Calculated properties

wurtzite gallium mononitride (space group P63mc, No. 186), complex formed by calcium incorporated on the gallium sublattice and tin incorporated on the gallium sublattice, charge +1, spin 1/2, about C1 symmetry, nucleus: N with 3 Ga at 1.95 to 1.99 Å and 1 Ca at 2.24 Å, with the most spin; PBEsol on HSE06 geometries; ¹⁴N isotropic hyperfine coupling constant: 13.8 MHz; ¹⁴N anisotropic hyperfine constant b (A∥ = a + 2b): 19.3 MHz; C_Q(¹⁴N): 0.59 MHz; integrated spin magnetization in the atom's Voronoi volume: 0.415 electrons
deprotonation of [WO2(C2H3O2)(OH)(H2O)2] to [WO2(C2H3O2)(OH)2(H2O)]⁻ and H⁺ in aqueous solution, ligand, in any protonation state: acetate; ωB97M-V/SMD//B3LYP-D4 with 12 explicit outer waters plus a DLPNO-CCSD(T) correction found without them (remark: the same calculation in ωB97M-V/SMD missed its lab check; the method's mean absolute error on like measurements is 1.9 log units); negative base-10 logarithm of the acid dissociation constant at 25 °C: 4.9
the reactant complex of the gas-phase oxidative addition RhCl(CO) + HF → RhHClF(CO), triplet; ωB97M-V//ωB97X-D3(BJ) (remark: not checked against measurements); enthalpy relative to the separated reactants at 298 K: -47.1 kJ/mol
hydroxylated (101) face of α-cristobalite SiO2 with 4.9 OH nm⁻² present as single silanols, band of the antisymmetric Si-O stretch of O bonded to two Si (one mode per cell) at the reacting site before the step O-SiMe3* + SiH2Cl2 → O-SiH2Cl* + SiMe3Cl (earlier: SiMe3(NMe2) binds at O-H and loses NMe2 as HNMe2), 1.6 nm² surface cell; GGA-PBEsol (remark: not checked against measurements; rough, from few k-points); in-plane IR intensity per cell (x + y): 14 km/mol
one Fe atom on free-standing graphene with a four-atom hole (one C and its three neighbours) whose 6 rim atoms each carry one H; HSE06+rVV10 on r²SCAN+rVV10 geometries (remark: not checked against measurements; leaving the opening costs more); trans-sheet penetration energy barrier measured from the as-landed position: 0.88 eV
aqueous etch step in which HF and H3O⁺ together break the Si-O bond of the Ga-silicate cluster Si(OH)3-OGa(OH)2(H2O), 3 more waters included explicitly, 1 mol dm⁻³ etchant with its components already associated, proceeds associatively; r²SCAN-D4/SMD//B3LYP-D4 (remark: this method missed its lab check; includes the metal's uptake of water; the metal may hold too few waters; forms with a further bridge, which can be much lower, were left out); ΔG(separated reactants → adduct IM3) at 25 °C: -20.9 kJ/mol; free energy of the H-transfer transition state TS4 relative to the isolated reactants at 25 °C: -14.0 kJ/mol; free energy ΔG of the fourth reaction intermediate referenced to infinitely separated reactants (adduct, 25 °C): -41.6 kJ/mol; Gibbs free energy of the fifth transition state (Si–O bond cleavage) relative to the separated reactants at 25 °C: -15.3 kJ/mol; G_rel of the product complex (25 °C, reference: infinitely separated reactants): -46.5 kJ/mol
amorphous GeO2 with one added Ru atom, total cell charge +1, mean over cells of the lowest-energy site; r²SCAN (remark: this method missed its lab check; a learned potential made the glass); first-neighbour distance of the Ru atom: 1.96 Å
dissociation of adsorbed CH3OH to adsorbed CH2OH and H on Mo(321) with 1.8 preadsorbed acetylacetonate ligands per nm², 1.67 nm² cell, acac: acetylacetonate; r²SCAN+rVV10//rev-vdW-DF2 (remark: the same calculation in rev-vdW-DF2 missed its lab check on clean surfaces' barriers; the layer has a lower arrangement that the search missed; the clean surface's cell may differ in width); ΔE_a,app (covered − clean), with gas-phase reference states: 0.01 eV
antipolar Pbca phase of HfO2 with Tb substituted on 6.25% of the cation sites and 1.56% of the O sites vacant for charge compensation, zero stress, one Hf30Tb2O63 special quasirandom structure (SQS); r²SCAN+rVV10 (remark: not checked against measurements); relative energy with respect to the ferroelectric Pca2_1 phase: -15.3 meV per formula unit
CHOH* → CH* + OH* on the Al/Cu-terminated θ-CuAl2(101) surface; optB88-vdW//rev-vdW-DF2 (remark: the same calculation in rev-vdW-DF2 missed its lab check); energy barrier for the surface reaction from the adsorbed initial state: 0.33 eV
antipolar orthorhombic (Pbca) HfO2 with Ca on 6.25% of the cation sites and compensating vacancies on 3.12% of the O sites, clamped to the polar phase's (001) plane at +2% biaxial strain, in its own lowest orientation, one quasi-random Hf30Ca2O62 cell; r²SCAN+rVV10 (remark: not checked against measurements); energy relative to the polar orthorhombic Pca2_1 film: -36.7 meV per formula unit
unsupported 8-cation-layer (101) slab cleaved from ferroelectric o-ZrO2 (Pca21), polar c axis, 1×2 supercell, 3 F⁻ adsorbed on the positive surface and as many O replaced by F on the negative surface per 74 Å² cell; r²SCAN on r²SCAN+rVV10 geometries (remark: not checked against measurements; includes the effect of the field from its faces' net charge; the bare film is only metastable); energy change relative to the clean slab per surface charge pair added, with HF uptake and H2O release (negative if favourable): -3.485 eV
rutile titanium(IV) oxide (space group P42/mnm, No. 136), complex formed by gallium incorporated on the titanium sublattice and an oxygen vacancy, charge 0, spin 1/2, about C1 symmetry, nucleus: Ti with 6 O at 1.86 to 2.03 Å, 2.83 Å from the atom with the most spin; HSE (remark: hardly checked against measurements for such a metal; the defect's images may have set the spin's place; much of the isotropic part may be the PAW potential's error; the orbital term is left out, and may be large); ⁴⁷Ti hyperfine matrix eigenvalue with the smallest absolute value: -0.24 MHz; ⁴⁷Ti hyperfine matrix eigenvalue with the second-largest absolute value: 2.22 MHz; ⁴⁷Ti principal hyperfine coupling constant (largest in magnitude): 4.26 MHz; core-polarization (CP) term of the ⁴⁷Ti contact hyperfine interaction: 5.05 MHz
amorphous In-Zn-O with In:Zn = 5:1, O atom (bonded to 3 In and 1 Zn; 3.12 Å from the defect) at interstitial H (charge -1; as H on metal; nearest metals Zn at 1.8 Å, In at 2.0 Å, In at 3.3 Å, In at 3.3 Å and In at 3.4 Å); r²SCAN (remark: such values missed their lab check; a learned potential made the glass; usually not the lowest form at this charge); ¹⁷O C_Q: -1.89 MHz; η_Q: 0.45
a-In–Ga–Zn–O with cation ratio In:Ga:Zn = 1:4:1, Ga atom (bonded to 4 O; 3.18 Å from the defect) at an O vacancy holding two H (charge 0; as two H on metals; the missing O was bonded to 3 Ga; nearest metals Ga at 2.1 Å, Ga at 2.3 Å, Ga at 2.9 Å, Zn at 3.0 Å and Ga at 3.2 Å); r²SCAN (remark: not checked against measurements; a learned potential made the glass; includes a lasting rearrangement of the glass; with the core hole its sign may differ); initial-state Ga 1s core-level shift (CLS) from the mean Ga binding energy in the defect-free film: 0.32 eV; initial-state Ga 1s core-level binding energy shift relative to the same atom in the defect-free structure: 0.34 eV
orthorhombic AlZr (space group Cmcm, No. 63), complex formed by the nitrogen interstitial and a zirconium vacancy; RPBE (remark: not checked against measurements; only metastable, as the same atoms are lower as a pair); E_f − E_f,min for N sites, Zr-rich limit bounded by zero native defect formation energy: 3.51 eV; E_f − E_f,min for N sites, Al-rich limit bounded by zero native defect formation energy: 2.33 eV; formation energy above that of the most favorable N site, for chemical potentials at the middle of their allowed range: 2.92 eV